anatase-type TiO2–SnO2 superlattice with (001) stacking, 5/1 cation-layer stacking, stress-free by DFT (LDA) (remark: not checked against measurements) => energy relative to 0.833 anatase TiO2 + 0.167 rutile SnO2 89.7 meV per formula unit